- Ge (Fd-3m, No. 227), H in an interstitial site at the intrinsic (111) stacking fault, charge q = +1, vs. its ground-state bulk site: HSE06 on r²SCAN geometries (VASP) (remark: not checked against measurements) site energy ΔE for 2-fold Ge coordination, 1.6 Å from the central plane of the planar defect -0.057 eV
- Si (Fd-3m, No. 227), substitutional Sn on the Si site at the (111) intrinsic stacking fault, defect charge 0, its bulk site taken as zero: HSE06 on r²SCAN geometries (VASP) (remark: not checked against measurements) relative energy of the site with local hexagonal stacking at a distance of 0.4 Å from the middle of the fault -0.065 eV, relative energy of the site with local hexagonal stacking at a distance of 2.8 Å from the middle of the fault -0.047 eV
- SiC (F-43m, No. 216), substitutional P on the C site at the (111) intrinsic stacking fault, charge state +1, relative to its bulk site on the lower-energy side of the polar fault: PBEsol on rescaled r²SCAN geometries (VASP) (remark: not checked against measurements; uncertain by about 0.01 eV from the potential step across the fault) site energy at 0.3 Å from the fault center toward the anion face (hexagonal stacking) 0.145 eV, segregation energy in a hexagonally stacked layer 2.2 Å from the fault centre towards the cation face 0.005 eV, E_seg (cubic stacking, 4.7 Å from the fault midplane toward the cation face) -0.033 eV
- InP (F-43m), Ti on In's site at the intrinsic stacking fault on (111), charge +1, relative to its site in the bulk on the polar fault's lower-energy side: r²SCAN (VASP) (remark: not checked against measurements; uncertain by about 0.005 eV from the potential step across the fault) segregation energy in a hexagonally stacked layer 0.4 Å from the fault centre towards the cation face -0.027 eV, site energy at 3.0 Å from the fault center toward the anion face (hexagonal stacking) -0.011 eV, E_seg (cubic stacking, 3.9 Å from the fault midplane toward the cation face) -0.003 eV, E_seg (cubic stacking, 10.7 Å from the fault midplane toward the cation face) 0.001 eV